{"formula": "Pd3Pb2S2", "sg": "R-3m", "xc": "DFT-r2SCAN", "mean Bader charge (Pd) [e]": -0.07, "mean Bader charge (Pb) [e]": 0.75, "mean Bader charge (S) [e]": -0.64}